Calculated properties

formula	case	theory	remark	activation energy Ea measured from the adsorbed state [eV]	transition-state energy relative to the separated reactants [eV]	reverse barrier height measured from the adsorbed product state [eV]
α-cristobalite SiO₂(101) surface with 4.9 single silanol groups/nm²	reaction O-AlH2(NMe3)* + NH3 → O-AlH(NH2)(NMe3)* + H2 (co-reactant's ligand exchange; following O-H* + AlH3(NMe3) → O-AlH2(NMe3)* + H2; the grafted Al is bonded to one O of the surface), 1.63 nm² cell	rev-vdW-DF2//r2SCAN+rVV10	r2SCAN+rVV10 missed its lab check on barriers; a barrierless path may exist	0.48	-0.20	0.81